DFT results

r2SCAN meta-GGA gives the (1 1 0) surface plane of SrMnGe2O6 (C2/c) a surface formation energy of 0.77 J m⁻².

r2SCAN meta-GGA gives the (10-10) surface plane of alpha2-Ti3Ga a surface formation energy of 2.06 J m⁻².

r2SCAN+rVV10 gives the (1 1 1) surface plane of chalcopyrite MgGeSb2 (remark: may be polar) a surface formation energy of 0.69 J m⁻².

r2SCAN+rVV10 gives the (1 0 2) surface plane of TlIn5Se7 (P2_1/m) a surface formation energy of 0.44 J m⁻².

r2SCAN meta-GGA gives the (0 0 1) surface plane of Zr4Al3Ge (Pmm2) a surface formation energy of 1.63 J m⁻².

r2SCAN meta-GGA gives the (1 0 -1) surface plane of CuAl8Si7O28 (P1) a surface formation energy of 1.01 J m⁻².

r2SCAN+rVV10 gives the (1 0 1) surface plane of Ca4Hf3TiO12 (I4mm) a surface formation energy of 1.30 J m⁻².

r2SCAN meta-GGA gives the (0001) surface plane of Y3VCo8 (R3m) a surface formation energy of 1.64 J m⁻².

r2SCAN meta-GGA predicts that the (0001) surface plane of Ca2Au6Sb (P-3m1) has a surface formation energy of 0.64 J m⁻².

r2SCAN meta-GGA predicts that the (110) surface of LaMoO5 (P21/c) (remark: may be polar) has a surface formation energy of 0.63 J m⁻².

DFT (PBEsol) predicts that the (01-15) surface plane of Ti3Ir3Al2 (R3m) has a surface formation energy of 2.30 J m⁻².

r2SCAN meta-GGA predicts that the (10-10) surface plane of NiPdP (P-62m) (spin-paired calculation) has a surface formation energy of 1.09 J m⁻².

r2SCAN+rVV10 gives the (114) surface of ErVO4 (I41/a) a surface formation energy of 1.27 J m⁻².

r2SCAN meta-GGA predicts that the (2 1 0) surface plane of Ta3Rh (Pm-3n) has a surface formation energy of 3.04 J m⁻².

r2SCAN meta-GGA predicts that the (21-30) surface plane of cobalt cyanamide (P6_3/mmc) has a surface formation energy of 0.64 J m⁻².

r2SCAN meta-GGA predicts that the (21-30) surface plane of Zr3Cu4Si2 (P-62m) has a surface formation energy of 2.10 J m⁻².

r2SCAN meta-GGA gives the (2 1 0) surface plane of NbMo (Pm-3m) a surface formation energy of 3.05 J m⁻².

RPBE predicts that the (3 1 0) surface plane of Fe3Co (P4/mmm) has a surface formation energy of 2.34 J m⁻².

r2SCAN meta-GGA gives the (211) surface of Zr6CN2 (P42/mnm) a surface formation energy of 2.23 J m⁻².

r2SCAN meta-GGA predicts that the (0 0 1) surface plane of ZrAgZn (P4/nmm) has a surface formation energy of 0.93 J m⁻².

r2SCAN meta-GGA predicts that the (0 1 0) surface plane of CsGaS3 (P2_1/c) has a surface formation energy of 0.12 J m⁻².

r2SCAN meta-GGA predicts that the (0 1 0) surface plane of LaRhIn2 (Cmcm) has a surface formation energy of 0.94 J m⁻².

r2SCAN meta-GGA predicts that the (3 3 1) surface plane of LiPdBi (F-43m) has a surface formation energy of 0.71 J m⁻².

r2SCAN meta-GGA gives the (2 1 1) surface plane of KInSe2 (I-42d) a surface formation energy of 0.39 J m⁻².